According to DFT-LDA, PtO8ICl (R3, rhombohedral) (remark: doubtful) has a conduction-band effective mass of 2.55 m₀.
At the GGA-PBEsol level, SrAg2ZrSn2 (R3m, rhombohedral) ((0001) plane strained biaxially by +1.6%, remaining dimensions unchanged) shows a DOS within ~0.2 eV of EF of 0.206 states/eV per atom, an elastic strain energy of 6.544 meV atom⁻¹ and an average in-plane stress (tensile positive) of 2.542 GPa.
At the PBE+D3(BJ) level, Bi3SbS6 (R-3m, rhombohedral) shows a mass density of 6.242 g/cm^3, a mean nearest-neighbour (NN) spacing of 2.734 Å, a lattice parameter along the a axis of 7.963 Å, a cell parameter along the c axis of 27.36 Å and an average distance from the S site to its first coordination shell of 2.829 Å.
According to WC, Ti3Co3Ge2Si (P-6) (remark: doubtful: it includes the strain energy of another functional's geometry) has a formation energy of -0.71 eV/atom.
According to GFN1-xTB (tight binding), NbMoS4 (P-6m2) (+0.5% uniaxial strain along [1-100]) has a cell volume per atom of 17.1 Å3/atom.
At the HSE06@PBE level, SZO (SrZrO3) (Cmcm, orthorhombic) shows a computed E_gap of 5.47 eV.
At the DFT-LDA level, AgScO2 (P3m1, trigonal) (remark: without LO-TO splitting) shows a maximum zone-center phonon frequency (no LO-TO splitting) of 715 cm^-1.
According to PW91, a two-dimensional crystal of TaSnS3Se (under an in-plane biaxial strain of +2%) has a DOS within ~0.2 eV of EF of 0.337 states/eV per atom, an elastic strain energy of 6.612 meV atom⁻¹ and a mean in-plane 2D stress (positive = tensile) of 1.369 N/m.